Calculated properties

HSE06 run on (10-10)-oriented Al₄Fe₃Mn₂ surface [No. 164], 3.5 Å thin film finished: average DOS within approximately ±0.2 eV of the Fermi level = 0.298 states/eV per atom, spin polarisation near the Fermi level = 13.87 %, largest local magnetic moment (spin contribution) = 4.010 Bohr magnetons
r2SCAN run on (10-10)-oriented OPb₂Ti₆ surface [No. 164], 5.1 Å thin film finished: average DOS within approximately ±0.2 eV of the Fermi level = 1.196 states/eV per atom
PBEsol run on GaGe2Bi [I-42d] finished: average DOS within approximately ±0.2 eV of the Fermi level = 0.112 states/eV per atom, polycrystalline shear modulus in the Voigt-Reuss-Hill approximation = 26.60 GPa, polycrystalline Young's modulus (Hill) = 68.05 GPa, elastic constant C11 = 75.86 GPa, elastic constant C12 = 38.82 GPa, elastic constant C13 = 38.65 GPa
MS-B86bl run on TeTi [No. 129], sheet, thickness of 3 layers finished: average DOS within approximately ±0.2 eV of the Fermi level = 0.720 states/eV per atom